At the r²SCAN+rVV10 level, a ZrS2(0001) [P-3m1]/CuGaS2(101) [I-42d] stack shows a work of separation (WoS) of 0.31 J/m², a closest atomic contact across the interface of 2.26 Å and an interface dipole of 0.19 eV.

At the r2SCAN level, amorphous Y0.7Si0.3O1.65 on GaN (remark: a learned potential made the glass) shows an insulator density of 4.330 g/cm3 and an ε_inf (insulator) of 3.310.

At the a dielectric-dependent hybrid + SOC level, the β-AlGaO3/β-In0.5Al1.5O3 heterojunction (substrate: β-Ga2O3(001)) (remark: this method failed a lab check: barrier for holes) shows a VBO (β-AlGaO3 − β-In0.5Al1.5O3) of 0.143 eV.

According to r²SCAN with hybrid band edges, amorphous HfMgO3 on GaN (remark: a learned potential made the glass; this method failed a lab check: barrier for electrons) has a CBO (HfMgO3 − GaN) of 1.75 eV.

According to HSE06, interfacial Se occupying the N site at the Pd(001)/GaN(0001) contact (1.42×10¹⁴ cm⁻²) (remark: the cell has a built-in field; a lone dopant may differ; an idealized interface; the same calculation in r2SCAN failed its lab check on Si and Ge) has a ΦBn of 1.60 eV and a p-type Schottky barrier height of 1.59 eV.

According to r²SCAN+rVV10, a ZrSiSe(001) [P4/nmm]/BaMg2P2(0001) [P-3m1] stack has a closest atomic contact across the interface of 2.67 Å and an interface dipole of 0.78 eV.

According to r²SCAN+rVV10, a TiN(100) [Fm-3m]/PbSe(100) [Fm-3m] stack (remark: this method failed a lab check: work of separation) has a work of separation (WoS) of 0.87 J/m².

According to r²SCAN+rVV10 with HSE06 band edges, LaAlO3(110) [Pm-3m] covered by HfSe3(001) [P21/m] has a VBO (HfSe3 − LaAlO3) of 1.34 eV and a CBO (HfSe3 − LaAlO3) of -2.70 eV.